First-principles data

- Li2TlAsS4 (space group I-42m), +1.5% equibiaxial strain in (100): LDA calculated minimum direct band gap 1.234 eV
- Pb5S2SeTe2 (space group I4mm), +1.6% biaxial strain in the (110) plane: LAK harmonic average of the effective mass of holes over crystal directions 0.405 m₀, total energy per atom referenced to zero strain 3.969 meV/atom, average of the two in-plane principal stresses (tension taken as positive) 1.145 GPa